First-principles data

With HISS, we obtain for orthorhombic Hf₄C₃O (Cmmm, No. 65) a density of states within about 0.2 eV of the Fermi level of 0.175 states/eV per atom.
Calculations on Nb4Ru2Mo3 (P-3m1) with optB86b-vdW yield a density of states within about 0.2 eV of the Fermi level of 0.661 states/eV per atom.
Calculations on orthorhombic ZrMo₂C (Cmmm, No. 65) with DFT-LDA yield a density of states within about 0.2 eV of the Fermi level of 0.871 states/eV per atom and a mean Fermi velocity of 3.237 10⁵ m/s.
Calculations on rhombohedral SrIrGe₂ (R3̄m, No. 166) (on the lattice of SrNiGe2) with r2SCAN+rVV10 yield a density of states within about 0.2 eV of the Fermi level of 0.443 states/eV per atom and a mean Fermi velocity of 5.114 10⁵ m/s.
Calculations on NiB (I41/amd) with WC yield a density of states within about 0.2 eV of the Fermi level of 0.583 states/eV per atom.
Calculations on monoclinic Sc₄CSeS₂ (P2/m, No. 10) with LAK yield a density of states within about 0.2 eV of the Fermi level of 0.315 states/eV per atom.
Calculations on orthorhombic ZrPd₅ (Cmmm, No. 65) with DFT (PBEsol) yield a density of states within about 0.2 eV of the Fermi level of 0.431 states/eV per atom, a shear modulus (Hill average) of 76.55 GPa, a Young's modulus (Hill average) of 202.9 GPa, a Poisson's ratio (Hill average) of 0.326, a longitudinal speed of sound in a polycrystal of 5.128 km/s and a transverse speed of sound in a polycrystal of 2.608 km/s.
With r2SCAN meta-GGA, we obtain for tetragonal SrAgGe₃ (I4mm, No. 107) a density of states within about 0.2 eV of the Fermi level of 0.242 states/eV per atom, a Drude plasma energy (mean over directions) of 5.131 eV, a Drude plasma energy (in the basal plane) of 6.137 eV, a Drude plasma energy (along c) of 1.911 eV, a resistivity times mean free path, ρλ (mean over directions) of 20.57 10⁻¹⁶ Ω m² and a resistivity times mean free path, ρλ (in the basal plane) of 14.74 10⁻¹⁶ Ω m².
With r2SCAN meta-GGA, we obtain for tetragonal TiNbMoZn (P4mm, No. 99) a density of states within about 0.2 eV of the Fermi level of 0.821 states/eV per atom and a mean Fermi velocity of 2.907 10⁵ m/s.
Calculations on rhombohedral SrTaN₂ (R3̄m, No. 166) with HSEsol+SOC yield a density of states within about 0.2 eV of the Fermi level of 0.277 states/eV per atom and a mean Fermi velocity of 6.775 10⁵ m/s.
With HSE06 hybrid DFT, we obtain for rhombohedral In₅N₂AsSb₂ (R3m, No. 160) a density of states within about 0.2 eV of the Fermi level of 0.137 states/eV per atom.
Calculations on trigonal SrYAu₂Cu₂ (P3̄m1, No. 164) with DFT-LDA yield a density of states within about 0.2 eV of the Fermi level of 0.587 states/eV per atom.
Calculations on rhombohedral Al₅As₂Sb₃ (R3̄m, No. 166) (-3% biaxial strain in the (11-20) plane) with r2SCAN-L yield a density of states within about 0.2 eV of the Fermi level of 0.417 states/eV per atom and a mean in-plane stress, positive in tension of -3.917 GPa.
Calculations on hexagonal Nb₄ZnGeC₂ (P6̄m2, No. 187) with HSE06 hybrid DFT yield a density of states within about 0.2 eV of the Fermi level of 0.343 states/eV per atom.
Calculations on rhombohedral BiSbAs₂ (R3m, No. 160) (+0.5% uniaxial strain along [1-100]) with rVV10 yield a density of states within about 0.2 eV of the Fermi level of 0.175 states/eV per atom, a mean Fermi velocity of 4.845 10⁵ m/s, an energy relative to the unstrained cell of 0.133 meV/atom and a uniaxial stress, positive in tension of 0.288 GPa.
Calculations on cubic Rb₂NaCdF₆ (Fm3̄m, No. 225) with r2SCAN meta-GGA (remark: doubtful: the average over energy may be far from the value at the Fermi level itself, and can even change the other way) yield a density of states within about 0.2 eV of the Fermi level of 0.839 states/eV per atom.
With HSE06 hybrid DFT, we obtain for Li3Ga (Fm-3m) a density of states within about 0.2 eV of the Fermi level of 0.340 states/eV per atom and a mean Fermi velocity of 9.533 10⁵ m/s.
With DFT (PBEsol), we obtain for orthorhombic Lu₂ZnSb (Amm2, No. 38) a density of states within about 0.2 eV of the Fermi level of 0.606 states/eV per atom, a mean Fermi velocity of 3.896 10⁵ m/s, a shear modulus (Hill average) of 43.19 GPa, a Young's modulus (Hill average) of 109.4 GPa, a Drude plasma energy (mean over directions) of 3.420 eV and a resistivity times mean free path, ρλ (mean over directions) of 18.20 10⁻¹⁶ Ω m².
With SCAN, we obtain for tetragonal TiNb₂Al₂ (P4/mbm, No. 127) a density of states within about 0.2 eV of the Fermi level of 0.757 states/eV per atom.
With DFT (PBEsol), we obtain for tetragonal ZrRuIrSi₂ (I4̄m2, No. 119) (on the lattice of ZrRuCoSi2) a density of states within about 0.2 eV of the Fermi level of 0.466 states/eV per atom, a Drude plasma energy (mean over directions) of 5.251 eV, a Drude plasma energy (in the basal plane) of 4.585 eV, a Drude plasma energy (along c) of 6.379 eV, a resistivity times mean free path, ρλ (mean over directions) of 10.81 10⁻¹⁶ Ω m² and a resistivity times mean free path, ρλ (in the basal plane) of 13.29 10⁻¹⁶ Ω m².
With rVV10, we obtain for orthorhombic WOF₃ (Cmcm, No. 63) a density of states within about 0.2 eV of the Fermi level of 0.861 states/eV per atom.
With DFT-LDA, we obtain for trigonal CaScCu₂Si₂ (P3̄m1, No. 164) a density of states within about 0.2 eV of the Fermi level of 0.397 states/eV per atom.
Calculations on Si2Ge3C (Imm2) with GFN1-xTB (tight binding) yield a density of states within about 0.2 eV of the Fermi level of 0.028 states/eV per atom.
Calculations on ZrCuPdAl (F-43m) with r2SCAN+D3(BJ)-ATM yield a density of states within about 0.2 eV of the Fermi level of 0.375 states/eV per atom, a mean Fermi velocity of 4.716 10⁵ m/s, a Drude plasma energy (mean over directions) of 3.833 eV and a resistivity times mean free path, ρλ (mean over directions) of 17.26 10⁻¹⁶ Ω m².